PBEsol predicts that the antipolar Pbca phase of HfO$_2$ with La and P substituted on 6.25% and 6.25% of the cation sites, respectively (stress-free, one quasi-random Hf28La2P2O64 cell) (remark: not checked against measurements) has a shortest edge of the pseudocubic cell of 5.089 Å, a middle edge of the pseudocubic cell of 5.103 Å and a longest edge of the pseudocubic cell of 5.241 Å.
r2SCAN gives the P21/c monoclinic phase of HfO$_2$ with C dopants at 3.12% of anion sites and charge-neutralizing O vacancies at 3.12% of sites (stress-free, Hf32C2O60 cell) (remark: not checked against measurements) a shortest edge of the pseudocubic cell of 5.137 Å, a middle edge of the pseudocubic cell of 5.182 Å and a longest edge of the pseudocubic cell of 5.320 Å.
LDA gives antipolar orthorhombic (Pbca) Hf0.75Zr0.25O2 with Al on 6.25% of the cation sites and compensating vacancies on 1.56% of the O sites (stress-free, one quasi-random Hf23Zr7Al2O63 cell) (remark: not checked against measurements) a shortest edge of the pseudocubic cell of 4.944 Å, a middle edge of the pseudocubic cell of 5.000 Å and a longest edge of the pseudocubic cell of 5.157 Å.
LDA predicts that charge-compensated Lu-doped tetragonal ZrO$_2$ (P42/nmc) with Lu on 6.25% of cation sites and vacancies on 1.56% of O sites (clamped to the polar phase's (111) plane at -2% biaxial strain, in its own lowest orientation, one quasi-random Zr30Lu2O63 cell) (remark: not checked against measurements) has a shortest edge of the pseudocubic cell of 5.015 Å.
r2SCAN predicts that vacancy-compensated La-doped Pca2₁ HfO$_2$, La on 6.25% of cation sites and vacancies on 1.56% of O sites (clamped to the polar phase's (111) plane at +1% biaxial strain, in its own lowest orientation, one quasi-random Hf30La2O63 cell) (remark: not checked against measurements) has a shortest edge of the pseudocubic cell of 5.079 Å, a middle edge of the pseudocubic cell of 5.125 Å and a longest edge of the pseudocubic cell of 5.302 Å.
r2SCAN gives the antipolar Pbca phase of ZrO$_2$ with Ge and Ti substituted on 6.25% and 6.25% of the cation sites, respectively (stress-free, one quasi-random Zr28Ge2Ti2O64 cell) (remark: not checked against measurements) a shortest edge of the pseudocubic cell of 5.010 Å, a middle edge of the pseudocubic cell of 5.077 Å and a longest edge of the pseudocubic cell of 5.224 Å.
r2SCAN gives vacancy-compensated Nd-doped Pca2₁ ZrO$_2$, Nd on 6.25% of cation sites and vacancies on 1.56% of O sites (clamped to the polar phase's (001) plane at 0% biaxial strain, in its own lowest orientation, one quasi-random Zr30Nd2O63 cell) (remark: not checked against measurements) a shortest edge of the pseudocubic cell of 5.096 Å, a middle edge of the pseudocubic cell of 5.137 Å and a longest edge of the pseudocubic cell of 5.311 Å.
LDA gives monoclinic (P21/c) ZrO2 with Ga on 9.38% of the cation sites and V on 9.38% of the cation sites (stress-free, one quasi-random Zr26Ga3V3O64 cell) (remark: not checked against measurements) a shortest edge of the pseudocubic cell of 5.049 Å, a middle edge of the pseudocubic cell of 5.070 Å and a longest edge of the pseudocubic cell of 5.286 Å.